Calculated properties

formula, system, method, remark, vertical level above valence band of 4H-SiC (charge -2 to -1) [eV], relaxation energy after the vertical transition (charge -2 to -1) [eV], mass-weighted displacement ΔQ between the charge states (-1/-2) [amu^½ Å]
an O vacancy near the interface of SiO2 on 4H-SiC(1-100), "2.0 Å into the amorphous SiO2 from interface 1, at a site bonded to 2 Si", HSE06 hybrid DFT, one site in one model; one charge is only metastable; a nearby site is lower; a lower state of another sort isn't counted; the carrier is trapped on other atoms nearby; this method missed its lab check; includes rebonding, 2.68, 1.62, 13.9